1. Zr5O2N5 in C2/m, No. 12: r2SCAN net magnetic moment μ 0.00 μB per atom